Simulation summary

Zr3Nb3Ir2 (space group Pmm2); PBEsol+DMFT; largest long-lived d-shell local moment in the paramagnetic state 0.105 Bohr magnetons; largest instantaneous d-shell magnetic moment 1.740 Bohr magnetons; m*/m_band 1.050